Computed values

crystal & symmetry & case & method & remark & result \\
\hline
MnTiTe4 & P2/m & - & r²SCAN+rVV10 & - & layer exfoliation energy 20.5 meV/Å^2; layer exfoliation energy (ΔE$_{exf}$) 85 meV atom⁻¹; exfoliation energy E$_{exf}$ referenced to a more stable stacking sequence 21.8 meV/Å^2; monolayer density of states at the Fermi level 0.43 per eV per atom; monolayer WF 5.04 eV \\
CdBeS$_{2}$ & Pna2$_{1}$ & S antisite on the Cd site & HSE06 & - & (-1/-2) double acceptor level above the valence band 2.12 eV; (-1/-2) double acceptor level below the conduction band 1.48 eV \\
CsMgH$_{3}$ & R$\bar{3}$m & substitutional Cu impurity at the Mg site, crystallographic site 6c, frac. coords. [0, 0, 0.38] & HSE06 & further charges may be stable & (+3/+2) triple donor level above the valence band 0.55 eV; (+3/+2) triple donor level below the conduction band 3.12 eV; (+2/+1) double donor level above the valence band 0.64 eV; (+2/+1) double donor level below the conduction band 3.03 eV; (+1/-1) transition level above the valence band 2.34 eV; (+1/-1) transition level below the conduction band 1.34 eV \\
zircon-type scandium orthoarsenate (100) & - & O-terminated, with ScAsO$_{2}$ beneath, from the bulk band edges & r²SCAN & - & EA 3.68 eV \\
Ca$_{6}$SnO$_{8}$ & Fm$\bar{3}$m & substitutional F impurity at the O site, at (0.22, 0, 0), Wyckoff 24e, for the growth condition that minimizes the defect's E$_{f}$ & r²SCAN with HSE06 band edges & - & formation energy with the Fermi level at midgap 0.06 eV \\
CaNb$_{2}$O$_{4}$ & Pbcm & O monovacancy, 4d site at (0.49, 0.64, 0.25) & r²SCAN with HSE06 band edges & - & luminescence band width at room temperature for capture of a hole by the defect with charge -1 0.33 eV \\
Hf$_{2}$Ga (100) & I4/mcm & terminated by a half-occupied layer of Ga, with Hf beneath & r²SCAN & - & WF 4.15 eV \\
FeP3O9 & Cc & (010) surface, ending in FeO over O, from the bulk band edges & r²SCAN+U & - & ionization energy 9.50 eV \\
wurtzite-stannite Cu$_{2}$HgSiS$_{4}$ & - & Si antisite on the Cu site, growth conditions giving the lowest defect formation energy & r²SCAN with HSE06 band edges & further charges may be stable & formation energy with the Fermi level at midgap 2.66 eV \\
UCaLiF₈(112) surface & No. 82 & outermost layer F, subsurface F and F & r²SCAN+U & - & averaged surface energy E$_{surf}$ 0.43 J/m2; mean tensile surface stress averaged over in-plane directions 0.3 N/m \\
Rh$_{0.75}$Pt$_{0.25}$ & Fm$\bar{3}$m & random solid solution & r²SCAN & - & mean nearest-neighbour Pt–Pt distance 2.73 angstrom; average Pt–Rh bond length 2.72 angstrom; mean nearest-neighbour Rh–Rh distance 2.70 angstrom \\
MgZnSn$_{2}$As$_{4}$ (001) & I$\bar{4}$ & terminated by a half-occupied layer of As, with ZnSn beneath, from the bulk band edges & HSE06 & - & ionization energy 5.40 eV \\
BaTiSe3 & P63/mmc & neutral Ti vacancy, Ti-rich & r²SCAN+rVV10 & Another defect let the crystal relax to a form that is 11 meV per atom lower, so the crystal is unstable at 0 K, and these numbers are for the undistorted form & formation energy before geometry optimization 6.39 eV; ΔM$_{tot}$ 0.0 Bohr magnetons \\
ScSbTe$_{3}$ & Pnma & substitutional Zr impurity at the Sc site & r²SCAN+rVV10 with HSE06 band edges & - & E$_{ZPL}$ (hole capture, initial charge 0) 0.95 eV; lattice reorganization energy λ (h⁺ capture, initial q = 0) 0.13 eV; peak emission energy E$_{em}$ for hole capture at charge 0 (if radiative) 0.82 eV; luminescence band width at room temperature for capture of a hole by the defect with charge 0 0.19 eV \\
Fe$_{2}$B$_{7}$ & Pbam & B_Fe–Fe_B double antisite, charge: 0 & r²SCAN & - & formation energy of a pair of neighbouring anti-site defects 2.89 eV \\
β-trisilicon tetranitride & P6$_{3}$/m & complex of a substitutional C impurity at the N site and a substitutional P impurity at the Si site & HSE06 & some electrons of C_N–P_Si(-4) may be the host's own; C_N–P_Si(-4) may not be converged & (-2/-4) transition level above the valence band 5.57 eV; (-2/-4) transition level below the conduction band 0.21 eV \\
SrCaMgSbAs & Cmc2$_{1}$ & substitutional C impurity at the Sb site & r²SCAN+rVV10 with HSE06 band edges & further charges may be stable & number of unpaired electrons (q = +2) 1; number of unpaired electrons (q = 0) 1; number of unpaired electrons (q = -1) 0.00 \\
wurtzite gallium mononitride & - & complex of a substitutional Al impurity at the Ga site and a substitutional C impurity at the Ga site & r²SCAN & - & lowest obtained energy ΔE$_{min}$ at 4.5 Å defect spacing and charge +1, measured from the closest-pair configuration -0.09 eV \\
CaVO3 & R-3c & - & r²SCAN & - & volume magnetization μ$_{0M}$ 0.22 T; spin polarization of the density of states at the Fermi level 100 % \\
CaY$_{2}$ZrO$_{6}$ & R3 & substitutional Li impurity at the Ca site & HSE06 & - & (+1/-1) transition level above the valence band 0.95 eV; (+1/-1) transition level below the conduction band 5.28 eV \\
t-elemental selenium & - & substitutional N, growth conditions giving the lowest defect formation energy & r²SCAN+rVV10 with HSE06 band edges & - & formation energy with the Fermi level at midgap 3.37 eV \\
tetragonal palladium monosulfide (101) & - & Pd-terminated, with 2 S beneath, from the bulk band edges & r²SCAN & - & ionization energy 5.72 eV \\
Mg$_{2}$HgZnSe$_{4}$ & I$\bar{4}$2m & substitutional N impurity at the Se site & DD-RSH-CAM & - & (+2/+1) double donor level above the valence band 0.26 eV; (+2/+1) double donor level below the conduction band 2.50 eV; (+1/-1) transition level above the valence band 1.04 eV; (+1/-1) transition level below the conduction band 1.72 eV \\
Ag$_{2}$O$_{3}$ (silver sesquioxide) & Fdd2 & Ag self-interstitial & r²SCAN with HSE06 band edges & - & number of unpaired electrons (q = +2) 1; number of unpaired electrons (q = +1) 0.00 \\